Simulation summary

compound	space group	system	method	remark	result
BaAg3Sb2	C2/m	(110) surface, 13.2 Å film	hybrid DFT (HSE06)	-	calculated band gap 0.0 eV
orthorhombic In3 Zr5	No. 69	(110) face, 12.7 Å film	hybrid DFT (HSE06)	doubtful: it includes the strain energy of another functional's geometry	γ_surf 1.5 J m⁻²